Computed values

MgZrO₃ (magnesium zirconate) [R3c, #161] by GW (G0W0@r2SCAN) → calculated bandgap energy 7.22 eV
W2FeB2 [P4/mbm] by r2SCAN meta-GGA → heat of formation -0.38 eV per atom
CoNiAs [Amm2] by r2SCAN meta-GGA → B0 156 GPa
Rb₃MgBr₅ [I4/mcm, #140] by r2SCAN+rVV10 shifted to the HSE06 gap → optical absorption edge at 1 μm⁻¹ (direct transitions only) 5.14 eV, calculated absorption onset relative to the band gap 0.23 eV, optical absorption edge at 10 μm⁻¹ (direct transitions only) 6.52 eV, α at 589 nm (direct transitions only) 0.00 per μm, ideal solar conversion efficiency of a 0.5 micron thick PV cell without phonon-assisted absorption 0.0 %
Na₄MnGe₂Se₆ [C2, #5] by r2SCAN meta-GGA → me* 0.82 m₀
Cu5Ge2 [R3m] by r2SCAN meta-GGA → color coordinate L* 70, CIELAB a* (+ red, − green) 20, CIE b* -14, chroma in the CIE L*a*b* colour space 24
Mg₅Rh₄In [P4/mmm, #123] by r2SCAN meta-GGA → ρλ along the worst axis 18.5 ×10⁻¹⁶ Ω m²
Sc₅Ru₄Au [P4/mmm, #123] by r2SCAN meta-GGA → color coordinate L* 71, CIELAB a* (+ red, − green) -2, CIE b* 0.00, chroma in the CIE L*a*b* colour space 2